NbOF3⁻(g) → NbOF2⁻(g) + F(g) by ωB97M-V//ωB97X-D3(BJ) (remark: not checked against measurements) -> dissociation energy at 0 K 5.76 eV
aqueous conversion of [In(C4H5NO4)(H2O)3]⁺ (octahedral, singlet, ligand bound by 1 amine N and 2 carboxyl O) to [In(C4H5NO4)(H2O)4]⁺ (capped trigonal prismatic, singlet, ligand bound by 1 amine N and 2 carboxyl O), balanced by liquid water; ligand, in any protonation state: L-aspartate by ωB97M-V/SMD//B3LYP-D4 with no outer waters (remark: not checked against measurements) -> standard Gibbs energy change at 25 °C 12.3 kJ/mol